DFT results

With HSEsol, we obtain for Mo3Al5 in Fmm2 a volume of 15.0 Å³/atom.

Calculations on V2Pt3Zn in P4/mmm, tetragonal with SevenNet-0 (machine-learned potential) yield a volume of 14.6 Å³/atom.